Simulation summary

a-HfO2 (6.7 OH/nm²), reaction O-H* + LaCp3 → O-La(C5H5)2* + CpH (LaCp3 = tris(cyclopentadienyl)lanthanum) at a full inhibitor layer of (dimethylamino)trimethylsilane (bound by SiMe3(NMe2) + H* → SiC3H9* + C2H7N; 2.5 per nm²), at a gas pressure of 10 Pa, in a 1.19 nm² simulation cell / transition-state theory on optB88-vdW//r²SCAN+rVV10 (remark: not checked against measurements; one patch of a glass that a learned potential made; with estimated vibrations) / Arrhenius E_a of the reaction from the adsorbed state at 250 °C: 1.98 eV / log10 k_fwd (k_fwd in s⁻¹, adsorbed reactant) at 250 °C: -7.6 / log10 of the reverse rate constant in s⁻¹ at 250 °C: 8.5 / log10 of the reaction probability per surface collision at 250 °C: -13.0
clean (111) facet of Cu, reaction Ru(tmm)(CO)3 → Ru(CO)3* + tmm* (Ru(tmm)(CO)3 = tricarbonyl(trimethylenemethane)ruthenium) at a full inhibitor layer of butanoic acid (bound by nPrCOOH → C4H7O2* + ½ H2; 6.1 per nm²), less one molecule per cell,, at a gas pressure of 10 Pa, in a 1.48 nm² simulation cell / transition-state theory on rev-vdW-DF2//r²SCAN+rVV10 (remark: not checked against measurements; an unconfirmed saddle; the inhibitors move aside, over an unknown barrier; with estimated vibrations) / Arrhenius E_a of the reaction from the adsorbed state at 250 °C: 2.42 eV / log10 k_fwd (k_fwd in s⁻¹, adsorbed reactant) at 250 °C: -10.0 / log10 of the reverse rate constant in s⁻¹ at 250 °C: 5.2 / log10 of the forward rate per site in s⁻¹ at 250 °C, ignoring the reverse reaction: -21.4
clean (110) facet of W, reaction AlEt3 → C6H14Al* + H* (by C-H scission; AlEt3 = triethylaluminium) at a full inhibitor layer of butanethiol (bound by BuSH → C4H9S* + ½ H2; 6.1 per nm²), at a gas pressure of 10 Pa, in a 1.48 nm² simulation cell / transition-state theory on optB88-vdW//r²SCAN+rVV10 (remark: not checked against measurements; from a constrained structure, not a true saddle; with estimated vibrations) / Arrhenius E_a of the reaction from the adsorbed state at 250 °C: 3.85 eV / log10 k_fwd (k_fwd in s⁻¹, adsorbed reactant) at 250 °C: -26.9 / log10 of the reaction probability per surface collision at 250 °C: -39.0
amorphous SiO2 with 4.1 OH per nm², reaction O-H* + Ru(tmm)(CO)3 → O-Ru(CO)3(tmm·H)* (Ru(tmm)(CO)3 = tricarbonyl(trimethylenemethane)ruthenium) at a full inhibitor layer of (dimethylamino)dimethyl(3,3,3-trifluoropropyl)silane (bound by SiMe2(C2H4CF3)(NMe2) + H* → SiC5H10F3* + C2H7N; 2.1 per nm²), less one molecule per cell,, 1.45 nm² cell, gas at 10 Pa / transition-state theory on HSE06-D3(BJ)//r²SCAN+rVV10 (remark: not checked against measurements; one patch of a glass that a learned potential made; the slab has a lower form; with estimated vibrations) / Arrhenius E_a of the reaction from the adsorbed state at 250 °C: 1.36 eV / log10 k_fwd (k_fwd in s⁻¹, adsorbed reactant) at 250 °C: -1.0 / log10 of the reverse rate constant in s⁻¹ at 250 °C: 1.6 / log10 of the forward rate per site in s⁻¹ at 250 °C, ignoring the reverse reaction: -8.2
clean (0001) facet of Ru, reaction NiCp2 → C10H9Ni* + H* (by C-H scission; NiCp2 = bis(cyclopentadienyl)nickel) at a full inhibitor layer of aniline (bound by aniline → C6H6N* + ½ H2; 1.9 per nm²), less one molecule per cell,, at a gas pressure of 10 Pa, in a 1.57 nm² simulation cell / transition-state theory on optB88-vdW//r²SCAN+rVV10 (remark: not checked against measurements; a higher saddle may lie on the way; with estimated vibrations) / Arrhenius E_a of the reaction from the adsorbed state at 250 °C: 0.34 eV / log10 k_fwd (k_fwd in s⁻¹, adsorbed reactant) at 250 °C: 9.9 / log10 of the reverse rate constant in s⁻¹ at 250 °C: 6.9 / log10 of the reaction probability per surface collision at 250 °C: 0.0
clean TiN(100) surface, reaction [C4H7O2]* + Ru(EtCp)2 → EtCp* + [C4H7O2]Ru(EtCp)* (Ru(EtCp)2 = bis(ethylcyclopentadienyl)ruthenium) at a full inhibitor layer of butanoic acid (bound by nPrCOOH → C4H7O2* + ½ H2; 5.6 per nm²), less one molecule per cell,, at a gas pressure of 10 Pa, in a 1.78 nm² simulation cell / transition-state theory on optB88-vdW//r²SCAN+rVV10 (remark: not checked against measurements; a lower path may exist; from a constrained structure, not a true saddle; with estimated vibrations) / Arrhenius E_a of the reaction from the adsorbed state at 250 °C: 5.67 eV / log10 k_fwd (k_fwd in s⁻¹, adsorbed reactant) at 250 °C: -41.1 / log10 of the reaction probability per surface collision at 250 °C: -51.3